Calculated properties

We ran BEEF-vdW on Nb$_2$WS$_4$Se$_2$ in Cm and found that its formation energy per atom is -0.90 eV per atom.

When Au$_3$Sb$_2$ in P2$_1$/c is calculated with DFT-PBEsol, the lattice parameter a is 4.212 Å, the cell parameter along the b axis is 8.398 Å and the lattice parameter c is 6.871 Å.